When the reaction O-H* + Mo(cht)(CO)3 → O-Mo(CO)3(cht·H)* (Mo(cht)(CO)3 = tricarbonyl(cycloheptatriene)molybdenum) at a full inhibitor layer of (dimethylamino)trimethylsilane (bound by SiMe3(NMe2) + H* → SiC3H9* + C2H7N; 2.8 per nm²) on amorphous SiO2 surface bearing 4.1 OH groups per nm² (1.45 nm² supercell, gas pressure 10 Pa) is calculated with transition-state theory on r2SCAN+rVV10 (remark: not checked against measurements; an upper limit; from a constrained structure, not a true saddle; one patch of a glass that a learned potential made; the slab has a lower form; the true top may be higher; with estimated vibrations), the Arrhenius activation energy of the reaction from the adsorbed state at 250 °C is 2.28 eV, the log₁₀ of the Arrhenius prefactor for the surface reaction starting from the adsorbed state, in s⁻¹, at 250 °C is 12.6, the decadic logarithm of the rate coefficient in s⁻¹ for reaction out of the adsorbed state at 250 °C is -9.4 and the log10 of the reactive sticking probability at 250 °C is -22.5.
We ran transition-state theory on HSE06-D3(BJ)//r2SCAN+rVV10 on the reaction O-H* + AlMe2(OiPr) → O-AlMe(OiPr)* + CH4 (AlMe2(OiPr) = isopropoxodimethylaluminium) at a full inhibitor layer of bis(dimethylamino)dimethylsilane (bound by SiMe2(NMe2)2 + H* → SiC4H12N* + C2H7N; 1.8 per nm²), less one molecule per cell, on amorphous Al2O3 surface bearing 7.2 OH groups per nm² (1.11 nm² supercell, gas pressure 10 Pa) (remark: not checked against measurements; one patch of a glass that a learned potential made; the slab has a lower form; with estimated vibrations) and found that its Arrhenius activation energy of the reaction from the adsorbed state at 250 °C is 0.57 eV, its decadic logarithm of the rate coefficient in s⁻¹ for reaction out of the adsorbed state at 250 °C is 8.4, its log10(k_rev/s⁻¹) at 250 °C is -1.1 and its log10 of the reactive sticking probability at 250 °C is 0.0.
We ran transition-state theory on r2SCAN+rVV10 on the reaction MoO2Cl2 → MoO2Cl* + Cl* at a full inhibitor layer of dichlorodimethylsilane (bound by SiMe2Cl2 → SiC2H6* + 2 Cl*; 2.0 per nm²) on bare W(110) (1.48 nm² cell, gas at 10 Pa) (remark: not checked against measurements; the inhibitors move aside, over an unknown barrier; with estimated vibrations) and found that its Arrhenius activation energy of the reaction from the adsorbed state at 400 °C is 0.10 eV, its log₁₀ of the Arrhenius prefactor for the surface reaction starting from the adsorbed state, in s⁻¹, at 400 °C is 13.2, its decadic logarithm of the rate coefficient in s⁻¹ for reaction out of the adsorbed state at 400 °C is 12.5, its log10(k_rev/s⁻¹) at 400 °C is 7.1 and its log10 of the reactive sticking probability at 400 °C is 0.0.
We ran transition-state theory on HSE06-D3(BJ)//r2SCAN+rVV10 on the reaction [C4H9O]* + Ru(tmm)(CO)3 → [C4H9O]Ru(tmm)(CO)2* + CO (Ru(tmm)(CO)3 = tricarbonyl(trimethylenemethane)ruthenium) at a full inhibitor layer of butanal (bound by butanal + H* → C4H9O*; 3.0 per nm²) on hydroxylated m-ZrO2(-111) with 4.5 bridging OH/nm² (1.33 nm² supercell, gas pressure 10 Pa) (remark: not checked against measurements; an unconfirmed saddle; with estimated vibrations) and found that its Arrhenius activation energy of the reaction from the adsorbed state at 250 °C is 2.15 eV, its decadic logarithm of the rate coefficient in s⁻¹ for reaction out of the adsorbed state at 250 °C is -7.5, its log10(k_rev/s⁻¹) at 250 °C is 12.7 and its log10 of the reactive sticking probability at 250 °C is -20.2.
We ran transition-state theory on rev-vdW-DF2//r2SCAN+rVV10 on the reaction N-H* + Ru(EtCp)2 → N-Ru(EtCp)* + EtCpH (Ru(EtCp)2 = bis(ethylcyclopentadienyl)ruthenium) at a full inhibitor layer of 1,2,4-triazole (bound by triazole + NH2* → C2H2N3* + NH3; 3.4 per nm²) on a-Si3N4 slab terminated by NH2 (4.3 nm⁻²) and NH (4.3 nm⁻²) (1.16 nm² supercell, gas pressure 10 Pa) (remark: not checked against measurements; its edge-sharing tetrahedra may be unusually reactive; one patch of a glass that a learned potential made; the slab has a lower form; with estimated vibrations) and found that its Arrhenius activation energy of the reaction from the adsorbed state at 250 °C is 3.07 eV, its decadic logarithm of the rate coefficient in s⁻¹ for reaction out of the adsorbed state at 250 °C is -16.7, its log10(k_rev/s⁻¹) at 250 °C is 2.8, its −kB d ln k_des/d(1/T) of the gaseous product at 250 °C is 0.70 eV, its log10 of the desorption rate constant of the gaseous product in s⁻¹ at 250 °C is 11.7 and its log10 of the reactive sticking probability at 250 °C is -28.3.
We ran transition-state theory on r2SCAN+rVV10 on the reaction O-H* + HfI4 → O-HfI3* + HI at a full inhibitor layer of acetylacetone (enol) (bound by Hacac + OH* → C5H7O2* + H2O; 3.3 per nm²), less one molecule per cell, on amorphous HfO2 surface bearing 6.7 OH groups per nm² (1.19 nm² supercell, gas pressure 10 Pa) (remark: not checked against measurements; an unconfirmed saddle; one patch of a glass that a learned potential made; with estimated vibrations) and found that its Arrhenius activation energy of the reaction from the adsorbed state at 250 °C is 1.23 eV, its log₁₀ of the Arrhenius prefactor for the surface reaction starting from the adsorbed state, in s⁻¹, at 250 °C is 13.1, its decadic logarithm of the rate coefficient in s⁻¹ for reaction out of the adsorbed state at 250 °C is 1.2, its log10(k_rev/s⁻¹) at 250 °C is -1.4 and its log10 of the reactive sticking probability at 250 °C is -3.8.
We ran transition-state theory on optB88-vdW//r2SCAN+rVV10 on the reaction RuCp2 → C10H9Ru* + H* (by C-H scission; RuCp2 = bis(cyclopentadienyl)ruthenium) at a full inhibitor layer of butylphosphonic acid (bound by BuPO3H2 → PC4H10O3* + ½ H2; 5.4 per nm²) on bare Cu(111) (1.48 nm² cell, gas at 10 Pa) (remark: not checked against measurements; a surface atom is drawn up, over an unknown barrier; an inhibitor lifts off the surface, over an unknown barrier; from a constrained structure, not a true saddle; includes a rearrangement of the surface; the inhibitors move aside, over an unknown barrier; with estimated vibrations) and found that its Arrhenius activation energy of the reaction from the adsorbed state at 250 °C is 3.53 eV, its decadic logarithm of the rate coefficient in s⁻¹ for reaction out of the adsorbed state at 250 °C is -21.3 and its log10 of the reactive sticking probability at 250 °C is -33.1.
We ran transition-state theory on optB88-vdW//r2SCAN+rVV10 on the reaction MoO2Cl2 → MoO2Cl* + Cl* at a full inhibitor layer of acetic acid (bound by AcOH → C2H3O2* + ½ H2; 7.6 per nm²) on bare Ru(0001) (1.57 nm² cell, gas at 10 Pa) (remark: not checked against measurements; the adsorbed precursor is ionized, so this holds only at about one per cell; the inhibitors move aside, over an unknown barrier; with estimated vibrations) and found that its Arrhenius activation energy of the reaction from the adsorbed state at 400 °C is 1.65 eV, its decadic logarithm of the rate coefficient in s⁻¹ for reaction out of the adsorbed state at 400 °C is -0.1 and its log10 of the site-normalised forward rate (s⁻¹) at 400 °C, reverse step neglected is -7.6.